Calculations on the aqueous Ge–Si oxidation reaction between H2O2 and the GeH(OH)2–SiH3 molecular cluster model of SiGe (3 additional explicit water molecules, 1 M etchant, stepwise oxidation) with ωB97M-V/C-PCM//B3LYP-D4 (remark: this method missed its lab check; in ωB97M-V/SMD it lies below a neighboring minimum, so is no barrier from that side) yield a Gibbs energy of the second transition state relative to the separated reactants (Ge-Si breaks, 25 °C) of 70.6 kJ/mol.

With PBEsol on HSE06 geometries, we obtain for Au on Al's site in wurtzite AlN (space group P63mc) (charge +2, spin 1, about C3v symmetry, nucleus: N with 4 Al at 1.91 to 2.13 Å, 3.03 Å from the atom with the most spin) an isotropic ¹⁴N hyperfine coupling a of -0.10 MHz, an axial ¹⁴N hyperfine coupling b (A∥ = a + 2b) of -0.15 MHz, a quadrupole coupling eQVzz/h of ¹⁴N of 2.31 MHz and a net spin on the atom (in its Voronoi cell) of 0.015 electrons.

With r²SCAN, we obtain for an Zn atom occupying an Ru site in amorphous Ru50Zr50 (average over sites) (remark: this method missed its lab check; a learned potential made the glass; some hops differ from the host atom's; sites were chosen for an easy hop of the host's atom) an activation energy of the vacancy hop relative to Ru's own (barrier difference less binding) of 0.19 eV.

With r2SCAN+rVV10, we obtain for the band of the Si-O stretch of O bonded to Mg and Si (one mode per cell) at the reacting site after the step Mg-O-H* + HfCl4 → Mg-O-HfCl3* + HCl (earlier: MgCp2 binds at O-H and loses Cp as CpH, then H2O replaces the grafted group's Cp with OH, releasing CpH) on α-cristobalite SiO2(101) with a single-silanol density of 4.9 nm⁻² (computational cell 1.6 nm² in area) (remark: the product may have lower forms) a mean length of the stretching bonds of 1.571 Å and a Cartesian force constant between the bond's two atoms (along the bond) of 36.6 eV/Å².

Calculations on a complex of a C substitutional on Al and a La substitutional on Al (C_Al–La_Al) in sapphire (Al2O3) (charge +2, spin 1/2, about C1 symmetry, nucleus: Al with 6 O at 1.84 to 1.97 Å, 3.75 Å from the atom with the most spin) with r2SCAN on HSE06 geometries (remark: the sign means little, as η is near 1) yield a quadrupole coupling eQVzz/h of ²⁷Al of -1.81 MHz.

Calculations on an O atom (bonded to 1 In and 2 Ga; 3.40 Å from the defect) at interstitial H (charge +1; as a hydroxyl; nearest metals In at 2.5 Å, In at 2.6 Å, In at 2.7 Å, Ga at 2.8 Å and Ga at 2.8 Å) in amorphous In-Ga oxide (In:Ga = 1:1) with HSE06 on r2SCAN geometries (remark: such values missed their lab check; a learned potential made the glass; includes a lasting rearrangement of the glass) yield a quadrupole coupling C_Q of ¹⁷O of 4.40 MHz.

With r2SCAN on HSE06 geometries, we obtain for a complex of a Ga vacancy and a H interstitial (V_Ga–H_i) in zinc-blende GaP (charge 0, spin 1, about C3v symmetry, nucleus: Ga with 4 P at 2.36 Å, 4.6 Å from the atom with the most spin, mean of 3 alike) a net spin on the atom (in its Voronoi cell) of -0.002 electrons.

Calculations on an O atom (bonded to 2 In and 1 Zn; 3.15 Å from the defect) at an O vacancy holding two H (charge 0; as two H on metals; the missing O was bonded to 1 In and 2 Ga; nearest metals Ga at 2.1 Å, In at 2.1 Å, Ga at 2.4 Å, Ga at 3.2 Å and In at 3.7 Å) in amorphous In-Ga-Zn oxide (In:Ga:Zn = 3:2:1) with HSE06 on r2SCAN geometries (remark: such values missed their lab check; a learned potential made the glass) yield a quadrupole coupling C_Q of ¹⁷O of 5.25 MHz.